Calculated properties

- SiClN(C(CH3)(NCH3))(CH3)* → Me-amd* + SiCl* on the Co/Si-terminated CoSi(100) surface, Me-amd: N,N'-dimethylacetamidinate: rev-vdW-DF2 (remark: this method missed its lab check) activation energy (Ea) relative to the adsorbed reactant state 0.02 eV
- monoclinic HfO2, silicon-hydrogen pair (Si(Hf)–H(i)), charge +1, C1 symmetry, local vibrational mode: the 3rd highest of 6, mainly a stretch of O-Si: r2SCAN (remark: its lab check passed, but had no case like this) wave number within the harmonic approximation 950 cm⁻¹, harmonic vibrational frequency with silicon-30 substituted for the defect's silicon-28 atom 939 cm⁻¹, harmonic vibrational frequency with ¹⁸O substituted for ¹⁶O at an O site 1.62 Å from the defect Si atom 929 cm⁻¹
- OH-terminated α-cristobalite SiO2(101) bearing 4.9 single Si–OH groups per square nanometer, F atom (bonded to B; F-B 1.34 Å) of intact adsorbed BF3, at a coverage of 0.61/nm²: r2SCAN+rVV10 height h above the top non-H atom of the adsorbate-free slab 2.3 Å
- ruthenium silicide RuSi (Pm-3m, No. 221), substrate-free layer, 1.02 nm thick, parallel to the (100) plane, 7-atomic-layer slab, Si termination on both surfaces, 300 K, current ∥ [010]: PBEsol on rescaled r2SCAN geometries (remark: not checked against measurements; functionals differ widely on its moments) width-normalized ballistic conductance 11.5 G₀/nm, Sharvin conductance per unit area 0.878 ×10¹⁵ S/m², Sharvin conductance per unit area relative to the bulk value 1.93, conductivity relative to bulk at the same constant relaxation time 0.858
- organosilicate glass (SiCOH) with CH3/Si = 2/3 (Si27C18O45H54 model), reaction Si-CH3 + NH3 → Si-NH2 + CH4 of one molecule with one Si-CH3 bond, at one 1.83 Å bond picked for a low product, with the attacked Si bonded to 3 O and 1 C, and the leaving C to 3 H and 1 Si at angles of 110°, 111° and 113° to the bond, in the product: r2SCAN+rVV10 (remark: the glass is a bond-switching model) internuclear distance r between the attacked silicon and the nitrogen of the attacking molecule 1.68 Å
- clean InN(0001)-2×2 with In adatoms, reaction H2(g) → H* + H* (dissociative adsorption; H goes to the In adatom and H to the In rest atom) at an adatom and the nearest rest atom (bare In and bare In), 1.30 nm² cell: rev-vdW-DF2//r2SCAN+rVV10 (remark: not checked against measurements; its electronic state is in doubt; the path was followed in a higher electronic state) reaction energy ΔE, separated reactants → product -0.50 eV
- calcium indium nitride Ca4In2N (I41/amd, No. 141), cell and coordinates from the r²SCAN meta-GGA: LAK + Boltzmann transport with a constant mean free path (remark: not checked against measurements) transverse ordinary magnetoresistance Δρ/ρ0 (three-axis mean, B × mean free path = 100 T·nm) 2.1 %, transverse ordinary magnetoresistance Δρ/ρ0 (three-axis mean, B × mean free path = 1000 T·nm) 46 %, three-axis-averaged longitudinal orbital magnetoresistance at Bλ = 100 T·nm 0.21 %, three-axis-averaged longitudinal orbital magnetoresistance at Bλ = 1000 T·nm 1.5 %
- Si-Si scission by H3PO4(aq) (Si model cluster: Si(SiH3)(OH)2-SiH3), adduct-free direct pathway, 1 M etchant, 3 added explicit waters: LC-ωPBE-D3(BJ)/SMD//B3LYP-D4 (remark: this method missed its lab check) relative Gibbs energy of the pre-reactive complex (25 °C, separated reactants as zero) 16.7 kJ mol⁻¹, ΔG(separated reactants → TS, 25 °C) for concerted Si–O formation, Si–Si cleavage and 3 H transfers 106.9 kJ mol⁻¹, ΔG of the product complex vs. separated reactants (25 °C) -87.3 kJ mol⁻¹
- La_Ta in a-Ta2N, mean across local environments, one per site: PBEsol on r2SCAN geometries (remark: not checked against measurements; a learned potential made the glass; only 1 site gave a value; sites were chosen for an easy hop of the host's atom) binding energy to a neighboring Ta vacancy (positive = attractive) 2.66 eV
- amorphous InGaZnO4 with a low mass density of 4.75 g cm⁻³, O atom (bonded to 2 In and 1 Ga; 3.21 Å from the defect) at interstitial H (charge +1; as a hydroxyl; nearest metals Ga at 2.5 Å, In at 2.8 Å, In at 2.9 Å, In at 3.0 Å and In at 3.0 Å): r2SCAN (remark: not checked against measurements; a learned potential made the glass; includes a lasting rearrangement of the glass; without the cell's charged background, about 0.2 eV higher per unit of positive charge; with the core hole its sign may differ) initial-state oxygen 1s core-electron binding energy minus its mean value in the film without defects -0.55 eV, initial-state chemical shift of the O 1s XPS binding energy from the same atom's defect-free value 0.10 eV
- isolated neutral Sr–Mo atom pair, lowest state found, referenced to the free atoms: scalar-relativistic PBE0 (remark: not checked against measurements) interaction potential at an internuclear distance of 0.8 Å 492.1 eV, interaction potential at an internuclear distance of 0.9 Å 311.6 eV, interaction potential at an internuclear distance of 1 Å 198.7 eV, interaction potential at an internuclear distance of 1.1 Å 127.1 eV, interaction potential at an internuclear distance of 1.2 Å 82.30 eV, interaction potential at an internuclear distance of 1.3 Å 53.84 eV
- a free-standing (001) film of 6 cation layers cut from monoclinic (P21/c) ZrO2, with 1 × (O replaced by 2 Cl) on each face per 27 Å² cell: LDA on r2SCAN+rVV10 geometries (remark: not checked against measurements) surface formation energy (mean of both faces, relative to the crystal and free HCl and H2O at 0 K) 0.59 J m⁻², energy above the monoclinic bulk (space group P21/c), with HCl and H2O referenced to the free molecules at 0 K 165.1 meV per cation, ΔE_rxn per O exchanged for 2 Cl (clean-slab reference, HCl consumed, H2O formed, negative if favored) -2.092 eV, vacuum-level difference ΔE_vac between the two sides (absolute value) 0.00 eV